Task: estimate the PBEsol result for GaRe4Y2GeC2 (space group No. 38).
Answer: electronic density of states near the Fermi level (within about 0.2 eV) 0.418 states/eV per atom

Q: What does PBE give for ZrOHCl (space group No. 25) (-0.8% (001) biaxial strain)?
A: The electronic density of states near the Fermi level (within about 0.2 eV) is 0.590 states/eV per atom, the average vF is 2.176 10⁵ m/s, the E_strain is 1.211 meV atom⁻¹ and the average in-plane stress (tensile positive) is -1.487 GPa.